Computed values

Ti₂Mo₂S₇Te (space group P3m1) was studied in r2SCAN+D3(BJ), where its density of states within about 0.4 eV of the Fermi energy equals 0.300 states/eV per atom, its spin polarization around the Fermi energy equals 25.29 % and its maximum site-projected spin moment equals 0.491 μB.

Within DFT (LDA), Ni5PdSi3 (space group Amm2) is found to have a density of states within about 0.4 eV of the Fermi energy of 0.358 states/eV per atom.

the Y-Sc-Zn-In compound YScZnIn (space group P4₂/mmc) was studied in PBEsol+SOC, where its density of states within about 0.4 eV of the Fermi energy equals 0.736 states/eV per atom.

Within DFT-PBEsol, Zr substituting for Sr in SrCuCrAs2 (space group I-4m2) (1 in 5) is found to have a density of states within about 0.4 eV of the Fermi energy of 0.579 states/eV per atom, a spin polarization around the Fermi energy of 37.98 %, a M_tot per cell of 13.38 μB and a maximum site-projected spin moment of 3.011 μB.

the Ti-Pt-Cu compound TiPt₂Cu (space group P4/mmm) was studied in BLYP, where its density of states within about 0.4 eV of the Fermi energy equals 0.483 states/eV per atom.

Within DFT-HSE06, the Ca-Cu-Zn compound CaCu₈Zn₄ (space group C2/m) is found to have a density of states within about 0.4 eV of the Fermi energy of 0.288 states/eV per atom.

Substitutional Al on the Mo site in molybdenum phosphide (MoP₂) (space group Cmc2₁) (1 in 12) was studied in SOGGA, where its density of states within about 0.4 eV of the Fermi energy equals 0.217 states/eV per atom.

Substitutional In on the Au site in Hf-Ir-Au compound Hf₄IrAu (space group P4/mmm) (25% In) was studied in DFT-HSE06, where its density of states within about 0.4 eV of the Fermi energy equals 0.415 states/eV per atom.

the Pt-Zn compound PtZn₈ (space group I4/mmm) was studied in mBEEF, where its density of states within about 0.4 eV of the Fermi energy equals 0.250 states/eV per atom.

zirconium tungsten molybdenum sulfide (Zr₂WMoS₈) (space group Pmm2) was studied in DFT (LDA), where its density of states within about 0.4 eV of the Fermi energy equals 0.582 states/eV per atom.

Within DFT-PBEsol, substitutional Ge on the As site in Ti₄AuAsN₂ (space group P6̄m2) (1 in 4) is found to have a density of states within about 0.4 eV of the Fermi energy of 0.565 states/eV per atom.

A neutral S interstitial in Pt5S3Se6Te (space group P3m1) (45-atom cell) was studied in r2SCAN+rVV10, where its density of states within about 0.4 eV of the Fermi energy equals 0.220 states/eV per atom.

Zr substituting for Sc in Sc2CuAl (space group P4/mmm) (12.5% Zr) was studied in LAK, where its density of states within about 0.4 eV of the Fermi energy equals 0.630 states/eV per atom.

Ta₂TiSi₃C₆ (space group P3m1) was studied in DFT-HSE06, where its density of states within about 0.4 eV of the Fermi energy equals 0.255 states/eV per atom.

chromium nickel antimonide (CrNi₆Sb) (space group P4/mmm) was studied in DFT-PBEsol, where its density of states within about 0.4 eV of the Fermi energy equals 1.055 states/eV per atom, its spin polarization around the Fermi energy equals 35.55 % and its maximum site-projected spin moment equals 1.892 μB.

Within DFT-r2SCAN, Sb₄As₂SeS₂ (space group C2/m) (remark: doubtful: it relaxed to a cell whose proportions differ from the given one's by over 8%) is found to have a density of states within about 0.4 eV of the Fermi energy of 0.144 states/eV per atom.